Calculated properties

| Formula | Case | Method | Remark | Transition level above valence band of amorphous Si3N4 (0/-1) [eV] |
|---|---|---|---|---|
| interstitial Cl near the interface of SiO2 on Si3N4 | 2.5 Å into the amorphous SiO2 from interface 2, bonded to 1 N at charge +1, bonded to 1 Si at charge -1 | HISS | one site in one model; the same calculation in HSE06 missed its lab check | 1.76 |